First-principles data

The etch step H2O2(g) → H2O (near the surface, with no covalent bond to it) + O (on its neighbour Si and a further Si), with the surface's Si-Si parted (the first reaction of H2O2 near the Ge-Si back bond of (*Si)2(*SiH)GeH; Ge in place of the reacting Si atom) on mono-H-terminated Si(100)-(2×1) (one H bonded to each dimer atom) (1.18 nm² cell) was studied in r²SCAN+rVV10, where its ZPE correction to the activation energy from the adsorbed state equals -0.06 eV, its difference in zero-point vibrational energy between the transition state and the separated reactants equals -0.03 eV, its ZPE correction to E_ads before reaction equals 0.03 eV and its zero-point energy correction to the reaction energy, from separated reactants to product equals 0.05 eV.